| Compound | Case | Functional | Remark | Vacuum-referenced Sn 3d5/2 core-level binding energy calibrated against one experimental peak [eV] |
|---|---|---|---|---|
| surface-fluorinated rutile SnO2(110) (4.7 F_t and 4.7 F_br per nm²) | surface Sn atom (bonded to 4 O and 2 F; 2.1 Å below the surface's top heavy atom; one of 6 alike) | HSE06 ΔSCF on r²SCAN+rVV10 geometries | its lab check passed, but had no case like this; its calibration, in a metal, may not carry over | 495.59 |